Calculated properties

## Ga$_{2}$AgHf in P4/mmm, same cell size and shape as NbAgGa$_{2}$
r2SCAN results
phonon-limited in-plane resistivity ρ$_{ab}$ at 300 K: 15.25 uOhm cm
phonon-limited electrical resistivity ρ$_{c}$ at 300 K: 9.210 uOhm cm
λ$_{ep}$: 0.319
mean free path l$_{e}$ of conduction electrons at 300 K: 12.08 nm

## NiRhY$_{2}$ in P4/mmm
PBEsol results
atomic volume: 19.0 A^3/atom

## B$_{2}$Se$_{2}$ClF in Amm2
SevenNet-l3i5+D3(BJ) (machine-learned potential) results
atomic volume: 24.6 A^3/atom

## Ag$_{3}$As$_{11}$ in Cm, under biaxial strain of +1% in the (001) plane
MACE-MPA-0 (machine-learned potential) results
atomic volume: 26.0 A^3/atom

## Al$_{2}$Ga$_{2}$P$_{3}$Sb in Cmm2
PET-OMAD-S (machine-learned potential) results
atomic volume: 22.2 A^3/atom

## CaBiAsO6 in P312, -0.5% biaxial strain in the (11-20) plane
SG4 results
⟨ε$_{∞}$⟩: 4.247
polarization-averaged long-wavelength refractive index: 2.061

## ZnMgO$_{2}$ in P$\bar{4}$m2, +1% strain applied along the [001] axis
PBEsol results
strain energy per atom: 0.131 meV atom⁻¹
σ$_{uniaxial}$ (tensile > 0): 0.514 GPa

## MgCd2Zn3Se6 in P3m1
PBEsol results
calculated minimum direct band gap: 0.775 eV

## AgNi2InSb in P3m1
LDA results
atomic volume: 16.2 A^3/atom

## PbGa$_{2}$Ni$_{2}$ in P$\bar{3}$m1
PBEsol+DMFT results
highest long-lived on-site d-electron moment in the paramagnetic (PM) phase: 0.006 μB
highest instantaneous on-site magnetic moment of the d electrons: 0.954 μB
quasiparticle mass renormalization: 1.166

## WLuCa$_{2}$O$_{6}$ in C2/m
PET-OMAD-S (machine-learned potential) results
remark: without LO-TO splitting
highest Γ-point phonon frequency: 752 cm-1

## Ga$_{7}$N$_{2}$P$_{4}$As in R3m
PET-OMat-S (machine-learned potential) results
atomic volume: 18.6 A^3/atom

## Co$_{2}$CaSiP in I4mm
r2SCAN results
lattice parameter along the a axis: 3.804 Å
c-axis lattice parameter: 9.781 Å
density ρ: 5.091 g/cm^3
mean nearest-neighbor separation: 2.375 Å

## Mg$_{2}$Ba$_{2}$As$_{2}$O in P6$_{3}$/mmc, same cell size and shape as Ba$_{2}$Mg$_{2}$Sb$_{2}$O
N12-SX results
calculated minimum direct band gap: 1.480 eV

## CuPd$_{2}$ in I4/mmm
MACE-MPA-0 (machine-learned potential) results
remark: without LO-TO splitting
highest Γ-point phonon frequency: 201 cm-1

## Zn$_{2}$HgMg$_{2}$Se$_{5}$ in R3m, +1% strain applied along the [11$\bar{2}$0] axis
HSE06 results
atomic volume: 25.7 A^3/atom